Calculated properties

ZrTiCo2Cu2In2 (P-4m2), +1.6% biaxial strain in the (110) plane, other dimensions held; PET-MAD-S 1.6 (machine-learned potential); energy relative to the unstrained cell 6.738 meV/atom; mean in-plane stress, positive in tension 4.326 GPa
cubic Si (silicon) (Ia-3), -2.4% biaxial strain in the (001) plane, other dimensions held; vdW-DF2; energy relative to the unstrained cell 14.44 meV/atom; mean in-plane stress, positive in tension -4.998 GPa
Ga3Al3TeSe2S3 (P31m), -1% biaxial strain in the (0001) plane; r2SCAN+D3(BJ); energy relative to the unstrained cell 1.947 meV/atom; mean in-plane stress, positive in tension -1.305 GPa
GaAl2P2As (I-4m2), +3% biaxial strain in the (001) plane; mBEEF; energy relative to the unstrained cell 16.00 meV/atom; mean in-plane stress, positive in tension 3.777 GPa
tetragonal CdMg4O5 (I-4m2), +6.75% shear strain between [001] and [100]; r²SCAN; energy relative to the unstrained cell 11.01 meV/atom; shear stress 4.176 GPa
HfTi2S6 (P-31m), -0.5% biaxial strain in the (0001) plane; rVV10; energy relative to the unstrained cell 0.539 meV/atom; mean in-plane stress, positive in tension -0.843 GPa
layered lithium niobite, -2% biaxial strain in the (10-10) plane; r²SCAN; energy relative to the unstrained cell 9.251 meV/atom; mean in-plane stress, positive in tension -8.098 GPa
RbCdYBr5Cl (P1), -1% uniaxial strain along [001]; MACE-MPA-0 (machine-learned potential); energy relative to the unstrained cell 0.093 meV/atom; uniaxial stress, positive in tension -0.075 GPa
rhombohedral BeHg2ZnTe4 (R3m), -1.2% biaxial strain in the (10-10) plane; r²SCAN; energy relative to the unstrained cell 2.241 meV/atom; mean in-plane stress, positive in tension -0.987 GPa
rhombohedral CdZnSe2 (R3m), +2% biaxial strain in the (0001) plane, other dimensions held; Stillinger-Weber (force field); energy relative to the unstrained cell 9.377 meV/atom; mean in-plane stress, positive in tension 2.907 GPa
rhombohedral Al2PSb (R3m), +2.25% uniaxial strain along [0001], other dimensions held; r²SCAN; energy relative to the unstrained cell 5.463 meV/atom; uniaxial stress, positive in tension 3.091 GPa
tetragonal Cu2CaGeTe4 (I-42m), -0.8% biaxial strain in the (100) plane; PBEsol; energy relative to the unstrained cell 0.325 meV/atom; mean in-plane stress, positive in tension -0.223 GPa
calcium metagermanate perovskite (Pnma), -1.5% biaxial strain in the (100) plane; PBEsol; energy relative to the unstrained cell 5.477 meV/atom; mean in-plane stress, positive in tension -5.728 GPa
L10 FePt (P4/mmm), +2% uniaxial strain along [100]; MEAM (force field); energy relative to the unstrained cell 2.639 meV/atom; uniaxial stress, positive in tension 3.135 GPa
monoclinic AlGa3P2Sb2 (C2), -2% biaxial strain in the (100) plane; LDA; energy relative to the unstrained cell 6.957 meV/atom; mean in-plane stress, positive in tension -2.437 GPa
ScRhTe (F-43m), +2.25% biaxial strain in the (001) plane; r²SCAN; energy relative to the unstrained cell 12.01 meV/atom; mean in-plane stress, positive in tension 4.060 GPa
chalcopyrite magnesium silicon phosphide, -2% uniaxial strain along [110]; AM05; energy relative to the unstrained cell 1.943 meV/atom; uniaxial stress, positive in tension -1.484 GPa
cubic InTe (indium monotelluride) (Fm-3m), +1.5% shear strain between [001] and [110]; SevenNet-l3i5 (machine-learned potential); energy relative to the unstrained cell 0.268 meV/atom; shear stress 0.184 GPa
rhombohedral KClF6 (R-3), +2.25% uniaxial strain along [11-20]; LDA; energy relative to the unstrained cell 0.780 meV/atom; uniaxial stress, positive in tension 0.892 GPa
triclinic PdPtSn2S8 (P-1), +1.2% biaxial strain in the (100) plane; rev-vdW-DF2; energy relative to the unstrained cell 3.073 meV/atom; mean in-plane stress, positive in tension 1.938 GPa
B35 iron germanide, -2.4% uniaxial strain along [1-100]; PET-OMat-S (machine-learned potential); energy relative to the unstrained cell 5.477 meV/atom; uniaxial stress, positive in tension -5.030 GPa
rhombohedral ScGaAl2N4 (R3m), +0.75% biaxial strain in the (0001) plane; r²SCAN; energy relative to the unstrained cell 1.548 meV/atom; mean in-plane stress, positive in tension 3.008 GPa
tetragonal MgCdSc8Zr2 (I4/mmm), +1.6% biaxial strain in the (110) plane, other dimensions held; PET-OMat-S (machine-learned potential); energy relative to the unstrained cell 4.851 meV/atom; mean in-plane stress, positive in tension 1.969 GPa
In3BN3P (P3m1), +1% biaxial strain in the (11-20) plane; MACE-MPA-0 (machine-learned potential); energy relative to the unstrained cell 1.657 meV/atom; mean in-plane stress, positive in tension 1.705 GPa